First-principles data

- a Si dangling bond (backed by one Ge, one O and one Si) near the interface of HfO2/SiO2 on Si0.75Ge0.25(001) strained to Si, 0.6 Å into the Si0.75Ge0.25 from interface 1, the upper (001) face of Si0.75Ge0.25 against SiO2, total charge 0, reaction: Si-F + H2O → Si-OH + HF: HISS (remark: one path at one site in one model; not checked against measurements) energy of the final state relative to the neutral passivated site alone and H2O in the gas 0.37 eV
- Si dangling bond back-bonded to two O atoms and one Si atom near the SiO2/Si0.75Ge0.25(110) interface (Si0.75Ge0.25 strained to Si), 1.4 Å into the amorphous SiO2 from interface 1, total charge 0, reaction: Si-H + H2O → Si-OH + H2: RPBE (remark: one path at one site in one model; the products have a lower arrangement; not checked against measurements) energy of the final state relative to the neutral passivated site alone and H2O in the gas 0.42 eV
- As dangling bond (backed by one Al, one Ga and one In) near the interface of Al2O3 on As-terminated In0.5Ga0.5As(001), 1.0 Å into the In0.5Ga0.5As from interface 2, the lower As-terminated (001) face of In0.5Ga0.5As against Al2O3, total charge 0, reaction: As-H + H2O → As-OH + H2: HSE (remark: one path at one site in one model; an end point may not be fully relaxed; not checked against measurements) energy of the final state relative to the neutral passivated site alone and H2O in the gas 1.21 eV
- silicon dangling bond with two O back-bonds and one Si back-bond near the SiO2/Si(001) interface (model no. 2), 0.9 Å into the amorphous SiO2 from interface 1, total charge 0, reaction: Si-H + H2O → Si-OH + H2: HISS (remark: one path at one site in one model; the products have a lower arrangement; not checked against measurements) energy of the final state relative to the neutral passivated site alone and H2O in the gas -0.03 eV